HfTi2V3N6 (space group C2/m, #12), uniaxially strained by +2% along [001], zero transverse strain by DFT-r2SCAN (remark: doubtful) => energy relative to the unstrained cell 5.621 meV/atom
PbSnSSe (space group R3m, #160), +1.6% equibiaxial strain in (0001), other strain components zero by LAK (remark: doubtful: it relaxed to a cell whose proportions differ from the given one's by over 8%) => energy relative to the unstrained cell 4.205 meV/atom, mean in-plane stress, positive in tension 1.370 GPa
CdZnSeTe (space group R3m, #160), under biaxial strain of -2.4% in the (10-10) plane by PET-OMat-S (machine-learned potential) => energy relative to the unstrained cell 8.265 meV/atom, mean in-plane stress, positive in tension -1.895 GPa
TiMoN2 (space group P63/mmc), -3% biaxial strain in the (0001) plane by PET-OMat-S (machine-learned potential) => energy relative to the unstrained cell 37.29 meV/atom, mean in-plane stress, positive in tension -21.89 GPa
LuLaIr6B4 (space group P6/mmm, #191), ε_[0001] = -1.5%, uniaxial by PET-OMat-S (machine-learned potential) => energy relative to the unstrained cell 1.355 meV/atom, uniaxial stress, positive in tension -2.233 GPa
CoZr3Ni2Si3 (space group P3m1, #156), under biaxial strain of -2% in the (0001) plane by PET-MAD-S 1.6 (machine-learned potential) => energy relative to the unstrained cell 6.386 meV/atom, mean in-plane stress, positive in tension -3.076 GPa
Sb4S3Te3 (space group C2/m, #12), under biaxial strain of -0.75% in the (100) plane by PBE+D3(BJ) => energy relative to the unstrained cell 0.804 meV/atom, mean in-plane stress, positive in tension -0.598 GPa
Ni5CuAl6 (space group Cmmm, #65), [001]–[100] shear strain: +3.6% by MACE-MPA-0 (machine-learned potential) => energy relative to the unstrained cell 5.491 meV/atom, shear stress 4.033 GPa
rock salt indium(III) nitride (space group Fm-3m, #225), ε_[001] = -1.6%, uniaxial by GFN1-xTB (tight binding) => energy relative to the unstrained cell 3.077 meV/atom, uniaxial stress, positive in tension -4.678 GPa
indium monotelluride (InTe) (space group P63/mmc, #194), under biaxial strain of -1.2% in the (0001) plane by PET-MAD-S 1.6+D3(BJ) (machine-learned potential) => energy relative to the unstrained cell 2.240 meV/atom, mean in-plane stress, positive in tension -0.863 GPa
WMoO6 (space group Pmm2), +2% biaxial strain in the (010) plane by DFT-PBEsol (remark: doubtful) => energy relative to the unstrained cell 11.46 meV/atom
ZrTa3Si4 (space group Pm), +5.4% shear strain between [001] and [010] by PET-OMat-S (machine-learned potential) => energy relative to the unstrained cell 20.83 meV/atom, shear stress 7.747 GPa
YW6P4Cl4 (space group P-1, #2), ε_[010] = -1.6%, uniaxial by PET-MAD-S 1.6 (machine-learned potential) => energy relative to the unstrained cell 2.132 meV/atom, uniaxial stress, positive in tension -2.362 GPa
Hf2Zr2Ti3N7 (space group R3m, #160), under biaxial strain of -0.75% in the (0001) plane by PET-OMAD-S (machine-learned potential) => energy relative to the unstrained cell 1.468 meV/atom, mean in-plane stress, positive in tension -2.997 GPa
Hf2Se3Te, sheet, +2.4% biaxial strain in its plane by PET-OMAD-S (machine-learned potential) => energy relative to the unstrained cell 8.824 meV/atom, mean in-plane stress, positive in tension 1.408 N/m
Cs2LiVO4 (space group Cmc21, #36), under biaxial strain of +2% in the (001) plane by SevenNet-l3i5 (machine-learned potential) => energy relative to the unstrained cell 2.589 meV/atom, mean in-plane stress, positive in tension 0.999 GPa